{"formula": "cubic RuSe2", "case": "at 4.5 GPa", "observed": "RuSe2 (Pa-3) at ambient pressure: band gap 0.9 eV", "xc": "GGA-PBEsol", "remark": "doubtful: the gap is so narrow that the bands may be crossed or inverted", "calculated band gap [eV]": 0.14}
{"formula": "cubic InP", "sg": "F-43m, cubic", "case": "uniaxial strain ε = +1.5% along [001]", "observed": "unstrained InP (zincblende, F-43m): band gap 1.34 eV (300 K, direct)", "xc": "HSE", "calculated band gap [eV]": 1.22}
{"formula": "sinoite (Si2N2O)", "xc": "GGA-PBEsol", "calculated band gap [eV]": 4.94}
{"formula": "Li2F", "sg": "P-3m1", "case": "on the lattice of Ag2F", "xc": "AM05", "calculated band gap [eV]": 0.00}
{"formula": "cubic ZnSe", "case": "uniaxial strain ε = +2% along [001]", "observed": "unstrained ZnSe (F-43m): band gap 2.58 eV (298 K)", "xc": "GGA-PBEsol", "calculated band gap [eV]": 1.17}
{"formula": "hexagonal Na3Sb", "case": "+1% (0001) biaxial strain", "observed": "unstrained Na3Sb (α, P63/mmc): band gap 1.1 eV", "xc": "PBE0@PBE", "calculated band gap [eV]": 1.56}
{"formula": "Li3Sb", "sg": "Fm-3m, cubic", "case": "uniaxial strain ε = +1% along [111]", "observed": "unstrained Li3Sb (β, Fm-3m): band gap 1.25 eV", "xc": "GGA-PBE", "calculated band gap [eV]": 0.69}
{"formula": "SrMg2Sb2", "sg": "P-3m1, trigonal", "xc": "rev-vdW-DF2", "calculated band gap [eV]": 1.02}
{"formula": "B3 AlAs", "observed": "band gap 2.15 eV (zincblende, 300 K, indirect, excitonic gap, photoluminescence)", "xc": "HSE", "calculated band gap [eV]": 2.22}
{"formula": "rhombohedral BaTiO3", "observed": "BaTiO3 (P4mm): band gap 3.2 eV (undoped)", "xc": "TPSS", "calculated band gap [eV]": 2.53}
{"formula": "KLaTe2", "sg": "R-3m, rhombohedral", "xc": "DFT-LDA", "calculated band gap [eV]": 1.43}
{"formula": "ordered Zr0.25Ti0.75O2", "sg": "C222, orthorhombic", "xc": "GFN1-xTB (tight binding)", "calculated band gap [eV]": 1.73}
{"formula": "Al3Ag", "sg": "P4/mmm, tetragonal", "case": "fixed Ru3Ag cell", "xc": "r²SCAN+SOC", "calculated band gap [eV]": 0.00}
{"formula": "rocksalt CaS", "case": "biaxially strained by +1.6% in the (111) plane, cell otherwise fixed", "observed": "unstrained CaS (NaCl type, Fm-3m): band gap 4.43 eV (single crystal, 2 K, indirect, X conduction band to Gamma valence band)", "xc": "DFT-LDA", "calculated band gap [eV]": 2.04}
{"formula": "MoTaCN", "sg": "P4/mmm, tetragonal", "xc": "GGA-PBE", "calculated band gap [eV]": 0.00}
{"formula": "wurtzite AlN", "sg": "P6_3mc, hexagonal", "observed": "band gap 6.2 eV (adamantine, 300 K)", "xc": "GGA-PBE", "calculated band gap [eV]": 4.06}